At the RPBE on rescaled r2SCAN geometries level, a free-standing [110] NW (diameter 0.48 nm) of Al$_{3}$Hf (space group I4/mmm) (D022, Al$_{4}$Hf$_{2}$ per repeat unit (6 atoms), T = 300 K, conduction along the nanowire axis) (remark: not checked against measurements; partly reconstructed from the ideal cut) shows a ballistic conductance of 1.50 G₀, a ballistic conductance per cross-sectional area of 0.615 ×10¹⁵ S/m², a ratio to the bulk's ballistic conductance per area of 1.35, a ratio to the bulk's conductivity (at the same constant relaxation time) of 0.801 and a share of the ballistic conductance in the majority spin channel of 34 %.
At the RPBE on rescaled r2SCAN geometries level, a free-standing 0.44 nm diameter [110] nanowire of Os2Al3 (space group I4/mmm) (5 atoms per repeat, as Al3Os2, 300 K, current along the wire) (remark: not checked against measurements; partly reconstructed from the ideal cut) shows a ballistic conductance of 1.65 G₀, a ballistic conductance per cross-sectional area of 0.805 ×10¹⁵ S/m², a ratio to the bulk's ballistic conductance per area of 1.44, a ratio to the bulk's conductivity (at the same constant relaxation time) of 1.58 and a share of the ballistic conductance in the majority spin channel of 63 %.
At the RPBE on rescaled r2SCAN geometries level, a free-standing [100] NW (diameter 1.02 nm) of HfN (hafnium nitride) (space group Fm$\bar{3}$m) (32-atom Hf$_{16}$N$_{16}$ repeat unit, axial transport at 300 K) (remark: not checked against measurements) shows a ballistic conductance of 10.2 G₀, a ballistic conductance per cross-sectional area of 0.955 ×10¹⁵ S/m², a ratio to the bulk's ballistic conductance per area of 0.916 and a ratio to the bulk's conductivity (at the same constant relaxation time) of 0.554.
According to RPBE on rescaled r2SCAN geometries, a free-standing 0.56 nm diameter [10-10] nanowire of Re (space group P63/mmc) (8 atoms per repeat, 300 K, current along the wire) (remark: not checked against measurements) has a ballistic conductance of 3.96 G₀, a ballistic conductance per cross-sectional area of 1.23 ×10¹⁵ S/m², a ratio to the bulk's ballistic conductance per area of 1.11 and a ratio to the bulk's conductivity (at the same constant relaxation time) of 0.670.
At the RPBE on rescaled r2SCAN geometries level, a free-standing [100] NW (diameter 1.32 nm) of ZrSi$_{2}$ (zirconium disilicide) (space group Cmcm) (30-atom Zr$_{10}$Si$_{20}$ repeat unit, axial transport at 300 K) (remark: not checked against measurements; partly reconstructed from the ideal cut) shows a ballistic conductance of 3.81 G₀, a ballistic conductance per cross-sectional area of 0.214 ×10¹⁵ S/m², a ratio to the bulk's ballistic conductance per area of 0.628 and a ratio to the bulk's conductivity (at the same constant relaxation time) of 0.241.
At the RPBE on rescaled r2SCAN geometries level, a free-standing [100] NW (diameter 0.47 nm) of HfSi$_{2}$ (hafnium disilicide) (space group Cmcm) (4-atom HfSi$_{3}$ repeat unit, axial transport at 300 K) (remark: not checked against measurements) shows a ballistic conductance of 2.02 G₀, a ballistic conductance per cross-sectional area of 0.867 ×10¹⁵ S/m², a ratio to the bulk's ballistic conductance per area of 2.28, a ratio to the bulk's conductivity (at the same constant relaxation time) of 2.81 and a share of the ballistic conductance in the majority spin channel of 51 %.
According to r2SCAN, a free-standing 0.58 nm diameter [100] nanowire of PtAl2 (space group Fm-3m) (9 atoms per repeat, as Al6Pt3, 300 K, current along the wire) (remark: not checked against measurements; gapped, so only thermal carriers conduct and the value is very unsure) has a ballistic conductance of 0.0010 G₀, a ballistic conductance per cross-sectional area of 0.0003 ×10¹⁵ S/m², a ratio to the bulk's ballistic conductance per area of 0.0003 and a ratio to the bulk's conductivity (at the same constant relaxation time) of 0.0001.
According to RPBE on rescaled r2SCAN geometries, a free-standing [110] NW (diameter 1.71 nm) of TiAl (titanium aluminide) (space group P4/mmm) (Miller indices referred to the four-atom cell, 40 atoms per repeat, Al$_{20}$Ti$_{20}$, at 300 K, current parallel to the wire axis) (remark: not checked against measurements) has a ballistic conductance (Fermi level shifted by -0.2 eV) of 14.8 G₀, a ballistic conductance (Fermi level shifted by -0.1 eV) of 15.0 G₀, a ballistic conductance (Fermi level shifted by +0.1 eV) of 15.1 G₀ and a ballistic conductance (Fermi level shifted by +0.2 eV) of 14.3 G₀.
According to r2SCAN, a free-standing 0.97 nm diameter [10-10] nanowire of TaSi2 (space group P6222) (42 atoms per repeat, as Ta14Si28, 300 K, current along the wire) (remark: not checked against measurements; partly reconstructed from the ideal cut) has a ballistic conductance of 3.06 G₀, a ballistic conductance per cross-sectional area of 0.324 ×10¹⁵ S/m², a ratio to the bulk's ballistic conductance per area of 0.911 and a ratio to the bulk's conductivity (at the same constant relaxation time) of 0.491.
According to PBEsol on rescaled r2SCAN geometries, a free-standing 0.74 nm diameter [001] nanowire of Cu3Al (space group Pmmn) (with the a axis shorter than b, 16 atoms per repeat, as Al4Cu12, 300 K, current along the wire) (remark: not checked against measurements) has a ballistic conductance of 4.93 G₀, a ballistic conductance per cross-sectional area of 0.891 ×10¹⁵ S/m², a ratio to the bulk's ballistic conductance per area of 0.931 and a ratio to the bulk's conductivity (at the same constant relaxation time) of 0.760.
At the PBEsol on rescaled r2SCAN geometries level, a free-standing 0.57 nm diameter [110] nanowire of AuAl2 (space group Fm-3m) (6 atoms per repeat, as Al4Au2, 300 K, current along the wire) (remark: not checked against measurements; partly reconstructed from the ideal cut; very sensitive to the Fermi level; run without spin, though it may be magnetic) shows a ballistic conductance (Fermi level shifted by -0.2 eV) of 2.39 G₀, a ballistic conductance (Fermi level shifted by -0.1 eV) of 1.09 G₀, a ballistic conductance (Fermi level shifted by +0.1 eV) of 2.90 G₀ and a ballistic conductance (Fermi level shifted by +0.2 eV) of 3.02 G₀.
According to r2SCAN, a free-standing 0.47 nm diameter [2-1-10] nanowire of Cu2Al3 (space group P-3m1) (5 atoms per repeat, as Al3Cu2, 300 K, current along the wire) (remark: not checked against measurements; magnetic here, unlike the bulk, perhaps spuriously; another spin state competes) has a ballistic conductance (Fermi level shifted by -0.2 eV) of 3.96 G₀, a ballistic conductance (Fermi level shifted by -0.1 eV) of 3.75 G₀, a ballistic conductance (Fermi level shifted by +0.1 eV) of 3.08 G₀ and a ballistic conductance (Fermi level shifted by +0.2 eV) of 3.79 G₀.
At the PBEsol + non-self-consistent spin-orbit coupling on rescaled r2SCAN geometries level, a free-standing [100] NW (diameter 0.83 nm) of OsAl (space group Pm$\bar{3}$m) (12-atom Al$_{6}$Os$_{6}$ repeat unit, axial transport at 300 K) (remark: not checked against measurements; functionals differ widely on its moments; its moments gain little, and may vanish with more k-points) shows a ballistic conductance of 6.86 G₀, a ballistic conductance per cross-sectional area of 0.988 ×10¹⁵ S/m², a ratio to the bulk's ballistic conductance per area of 0.815 and a ratio to the bulk's conductivity (at the same constant relaxation time) of 0.434.